Simulation summary

compound & space group & method & remark & result \\
\hline
Dy2Mn2BeB7 & Pmc21 & DFT-r2SCAN & 4f moments left out & total magnetic moment per atom 0.00 Bohr magnetons per atom \\
TlCu3In7Te12I & R3 & r2SCAN+rVV10 & - & calculated bandgap energy 1.17 eV \\